[PBEsol ΔSCF on r²SCAN geometries] orthorhombic Hf0.5Zr0.5O2 sandwiched between two TiN(111) electrodes with 5.6 extra O/nm², Ti atom (bonded to 3 N at 2.01 to 2.09 Å, 2 O at 2.11 to 2.36 Å and 1 F at 2.56 Å; bonded to the added F; in the electrode's outer plane that the polarization points towards) at interstitial F (2.4 Å into the orthorhombic Hf0.5Zr0.5O2 from the electrode's outer plane that the polarization points towards) in a stack (remark: atoms' shifts narrowly missed their lab check; one small model of the interface; the oxide has a head-to-head domain wall): Fermi-level-referenced Ti 2p3/2 binding energy (calibrated with one measured line) = 455.35 eV, Ti 2p BE shift vs. the mean BE inside the defect-free electrode = -0.25 eV, initial-state (IS) core-level shift ΔE_IS of Ti 2p, with the mean binding energy inside the electrode of the defect-free system taken as zero = -0.02 eV, Ti 2p final-state shift vs. the mean peak position in the electrode interior in the absence of the defect = -0.23 eV
[r²SCAN ΔSCF] TiN(001)/a-ZrO2/TiN(001) stack with 5.2 extra O atoms per nm², Ti atom (bonded to 1 O at 1.97 Å and 5 N at 2.10 to 2.15 Å; 2.0 Å from the defect's centre; in the electrode's outer plane) at an O vacancy (2.0 Å into the amorphous ZrO2 from the electrode's outer plane) in a stack (remark: atoms' shifts narrowly missed their lab check; one small model of the interface; includes a wider rearrangement of the stack; atoms move off their sites; the defect has rebonded away from its first site): Fermi-level-referenced Ti 2p3/2 binding energy (calibrated with one measured line) = 455.85 eV, Ti 2p BE shift vs. the mean BE inside the defect-free electrode = 0.76 eV
[HSE06 ΔSCF on r²SCAN+rVV10 geometries] bare (110) face of InP, Ti atom (in C6H18N3Ti; bonded to 3 N, and to P of the surface) of the adsorbed product of the step Ti(NMe2)4 → Ti(NMe2)3* + NMe2*, coverage 0.68 per nm² (remark: its lab check passed, but had no case like this; its calibration, in a metal, may not carry over; the product may have lower forms; less sure, as electrons probably drifted into a level that the hole pulls down; less sure for a transition metal in a compound): Ti 2p3/2 binding energy (referenced to the vacuum level of the adsorbate-free surface, calibrated to one measured line) = 460.80 eV
[RPBE ΔSCF on r²SCAN+rVV10 geometries] pristine (001) facet of C54-type TiSi2, surface Ti atom (bonded to 8 Si, and to Cl of the adsorbate; 0.1 Å above the adsorbate-free surface's top heavy atom; one of 2 alike) beside intact adsorbed WCl5, coverage 0.64 per nm² (remark: its lab check passed, but had no case like this; the thin slab distorts; the surface is metastable, as it has a lower form; its calibration, in a metal, may not carry over; at best metastable, as a reacted form is lower): Ti 2p3/2 core-level binding energy relative to E_F (calibrated against one experimental peak) = 454.04 eV
[r²SCAN ΔSCF on r²SCAN+rVV10 geometries] bare TiN(111), ending in Ti, surface Ti atom (bonded to 3 N, and to O of the adsorbate; level with the adsorbate-free surface's top heavy atom; one of 6 alike) beside reacted RuO4 (split into Ru (on Ti) and 4 × O (on Ti)), coverage 1.08 per nm² (remark: its lab check passed, but had no case like this; its calibration, in a metal, may not carry over; other products may be lower): Ti 2p3/2 core-level binding energy relative to E_F (calibrated against one experimental peak) = 454.48 eV
[PBEsol ΔSCF on r²SCAN+rVV10 geometries] α-cristobalite SiO2(101) surface with 4.9 single silanol groups per nm², Ti atom (in C9H21O3Ti; bonded to 3 O, and to O of the surface) of the adsorbed product of the step O-SiMe3* + Ti(OiPr)4 → O-Ti(OiPr)3* + SiMe3(OiPr) (earlier: SiMe3(NMe2) binds at O-H and loses NMe2 as HNMe2), coverage 0.61 per nm² (remark: its lab check passed, but had no case like this; its calibration, in a metal, may not carry over; the product may have lower forms; less sure for a transition metal in a compound): Ti 2p3/2 binding energy (referenced to the vacuum level of the adsorbate-free surface, calibrated to one measured line) = 462.84 eV
[r²SCAN ΔSCF on r²SCAN+rVV10 geometries] surface-hydroxylated anatase TiO2(001) (4.7 OH_t/nm²), surface Ti atom (bonded to 6 O, and to O of the adsorbate; 3.9 Å below the adsorbate-free surface's top heavy atom) beside adsorbed atomic O, coverage 0.78 per nm² (remark: the real surface's full reconstruction is left out; its calibration, in a metal, may not carry over; a bond of the surface opens; less sure for a transition metal in a compound): Ti 2p3/2 binding energy (referenced to the vacuum level of the adsorbate-free surface, calibrated to one measured line) = 463.43 eV
[HSE06 ΔSCF on r²SCAN+rVV10 geometries] bare (110) face of GaAs, Ti atom (bonded to 4 N, and to As of the surface) of intact adsorbed Ti(NMe2)4, coverage 0.74 per nm² (remark: its lab check passed, but had no case like this; its calibration, in a metal, may not carry over; less sure, as electrons probably drifted into a level that the hole pulls down; less sure for a transition metal in a compound): Ti 2p3/2 binding energy (referenced to the vacuum level of the adsorbate-free surface, calibrated to one measured line) = 461.15 eV